DFT results

[MS-PBEl] Fr2MgSSe (Ima2, orthorhombic): formation energy = -1.26 eV/atom
[PET-MAD-S 1.6 (machine-learned potential)] CuGaPd (I4mm, tetragonal): formation energy = -0.36 eV/atom
[HSE06+D3(BJ)] Mo4NbSSe9 (Cm, monoclinic) (remark: doubtful: it includes the strain energy of another functional's geometry): formation energy = -0.80 eV/atom
[rev-vdW-DF2] As2O2S (C2, monoclinic): formation energy = -0.86 eV/atom
[RPA@r2SCAN] Po3Se (Im-3m, cubic): formation energy = 0.08 eV/atom
[LDA] Br3CsMg (P6_3/mmc, hexagonal) (remark: doubtful: it includes the strain energy of another functional's geometry): formation energy = -1.94 eV/atom
[rMS-RPBEl] Ga5Ti5Zn2 (C2/m, monoclinic) (remark: doubtful: it includes the strain energy of another functional's geometry): formation energy = -0.41 eV/atom
[r2SCAN+D3(BJ)-ATM] MoW7N8 (Imm2) (remark: doubtful: it includes the strain energy of another functional's geometry): formation energy = -0.34 eV/atom